Simulation summary

- cadmium(II) sulfide (CdS) [P3_121]: HSE06 (remark: doubtful) softest optical mode frequency at q = 0 (negative if unstable) 15.44 1/cm
- AlB2-type zirconium diboride [P6/mmm], (10-10) biaxial strain, ε_∥ = +1%, ε_⊥ = 0: MACE-MPA-0 (machine-learned potential) softest optical mode frequency at q = 0 (negative if unstable) 393.9 1/cm